DFT results

InFeB2O6 (space group R-3), substitutional mercury on the indium site (Hg_{In}), 1 in 7 by r2SCAN+rVV10 (remark: not the ground state) → total magnetization of the cell 34 μ_B, maximum spin magnetic moment on a single atom 4.130 μ_B
Ni2CuAl2 (space group P3m1) by r2SCAN+rVV10 → volume per atom 13.0 Å3/atom